Computed values

| Compound | Case | Method | Remark | ¹⁷O C_Q [MHz] |
|---|---|---|---|---|
| amorphous ternary oxide containing indium and zinc in a mole ratio of 5 to 1 | O atom (bonded to 3 In and 1 Zn; 3.92 Å from the defect) at two interstitial H from a split H2 (charge 0; as one H on metal and a hydroxyl; the metals nearest to either H are In at 1.8 Å, Zn at 2.3 Å, Zn at 2.4 Å, In at 2.8 Å and In at 2.8 Å) | HSE06 on r2SCAN geometries | such values missed their lab check; a learned potential made the glass | -2.19 |